Computed values

[Cu(C5H7NO4)(H2O)3](aq), square pyramidal, doublet, ligand bound by 1 amine N and 1 carboxyl O; ligand, in any protonation state: L-glutamate / ωB97M-V/SMD//B3LYP-D4 with no outer waters / partial charge on Cu from IAO population analysis: 1.39 e / intrinsic atomic orbital charge on the L-glutamate ligand: -1.49 e / average IAO charge per water ligand: 0.03 e / IAO partial charge of the most positively charged hydrogen atom: 0.430 e / Cu spin population: 0.72
Cu(C3H4N2)2(H2O)4²⁺ (aq), octahedral, doublet, ligand bound by 2 ring N, protonated at ring N ×2; ligand, in any protonation state: imidazole / ωB97M-V/SMD//B3LYP-D4 with no outer waters / partial charge on Cu from IAO population analysis: 1.39 e / mean intrinsic atomic orbital charge per imidazole ligand: 0.17 e / average IAO charge per water ligand: 0.07 e / IAO partial charge of the most positively charged hydrogen atom: 0.436 e / Cu spin population: 0.75
[Cu(C3H2O4)2(H2O)]2- in aqueous media, square pyramidal, doublet, ligand bound by 4 carboxyl O; ligand, in any protonation state: malonate / ωB97M-V/SMD//B3LYP-D4 with no outer waters / partial charge on Cu from IAO population analysis: 1.39 e / mean intrinsic atomic orbital charge per malonate ligand: -1.71 e / q_IAO(H2O ligand): 0.03 e / IAO partial charge of the most positively charged hydrogen atom: 0.420 e / Cu spin population: 0.74
[Cu(C6H5O7)(H2O)3]⁻ anion in water, octahedral, doublet, ligand bound by 1 alcohol OH and 2 carboxyl O, protonated at coordinated alcohol O; ligand, in any protonation state: citrate / ωB97M-V/SMD//B3LYP-D4 with no outer waters / partial charge on Cu from IAO population analysis: 1.42 e / intrinsic atomic orbital charge on the citrate ligand: -2.64 e / average IAO charge per water ligand: 0.07 e / IAO partial charge of the most positively charged hydrogen atom: 0.437 e / Cu spin population: 0.77
[Cu(C3H3N2)2]⁻ anion in water, linear, singlet, ligand bound by 2 ring N; ligand, in any protonation state: imidazole / ωB97M-V/SMD//B3LYP-D4 with no outer waters / partial charge on Cu from IAO population analysis: 0.64 e / mean intrinsic atomic orbital charge per imidazole ligand: -0.82 e
aqueous [Cu(SO3)(H2O)]⁻, linear, singlet, ligand bound by 1 S; ligand, in any protonation state: sulfite / ωB97M-V/SMD//B3LYP-D4 with no outer waters / partial charge on Cu from IAO population analysis: 0.55 e / sum of IAO partial charges over the atoms of the SO3 ligand: -1.64 e / q_IAO(H2O ligand): 0.09 e / IAO partial charge of the most positively charged hydrogen atom: 0.446 e
aqueous [Cu(C3H6NO2)(H2O)], distorted T-shaped, singlet, ligand bound by 1 amine N and 1 carboxyl O; ligand, in any protonation state: L-alaninate / ωB97M-V/SMD//B3LYP-D4 with no outer waters / partial charge on Cu from IAO population analysis: 0.71 e / intrinsic atomic orbital charge on the L-alaninate ligand: -0.81 e / q_IAO(H2O ligand): 0.10 e / IAO partial charge of the most positively charged hydrogen atom: 0.442 e
[Cu(NO3)(H2O)5]⁺(aq), octahedral, doublet, ligand bound by 1 O; ligand, in any protonation state: nitrate / ωB97M-V/SMD//B3LYP-D4 with no outer waters / partial charge on Cu from IAO population analysis: 1.46 e / sum of IAO partial charges over the atoms of the NO3 ligand: -0.81 e / average IAO charge per water ligand: 0.07 e / IAO partial charge of the most positively charged hydrogen atom: 0.442 e / Cu spin population: 0.80
[Cu(C3H2O4)(H2O)3](aq), square pyramidal, doublet, ligand bound by 2 carboxyl O; ligand, in any protonation state: malonate / ωB97M-V/SMD//B3LYP-D4 with no outer waters / partial charge on Cu from IAO population analysis: 1.43 e / intrinsic atomic orbital charge on the malonate ligand: -1.65 e / average IAO charge per water ligand: 0.07 e / IAO partial charge of the most positively charged hydrogen atom: 0.441 e / Cu spin population: 0.75
[Cu(C6H4N3)(H2O)](aq), linear, singlet, ligand bound by 1 ring N; ligand, in any protonation state: benzotriazole / ωB97M-V/SMD//B3LYP-D4 with no outer waters / partial charge on Cu from IAO population analysis: 0.70 e / intrinsic atomic orbital charge on the benzotriazole ligand: -0.81 e / q_IAO(H2O ligand): 0.11 e / IAO partial charge of the most positively charged hydrogen atom: 0.447 e
[Cu(HPO4)(H2O)4](aq), square pyramidal, doublet, ligand bound by 1 phosphoryl O, protonated at phosphoryl O; ligand, in any protonation state: phosphate / ωB97M-V/SMD//B3LYP-D4 with no outer waters / partial charge on Cu from IAO population analysis: 1.45 e / sum of IAO partial charges over the atoms of the HPO4 ligand: -1.61 e / average IAO charge per water ligand: 0.04 e / IAO partial charge of the most positively charged hydrogen atom: 0.443 e / Cu spin population: 0.77
[CuBr(H2O)3](aq), distorted tetrahedral, singlet / ωB97M-V/SMD//B3LYP-D4 with no outer waters / partial charge on Cu from IAO population analysis: 0.65 e / intrinsic atomic orbital (IAO) partial charge of the Br ligand: -0.80 e / average IAO charge per water ligand: 0.05 e / IAO partial charge of the most positively charged hydrogen atom: 0.425 e